DFT results

| Compound | Space group | Theory | V/N [Å^3/atom] |
|---|---|---|---|
| YSc2GaN4 | Pm | r2SCAN meta-GGA | 13.9 |
| trigonal Al1 Ge2 In1 Sr1 | P3m1 | DFT (PBEsol) | 24.4 |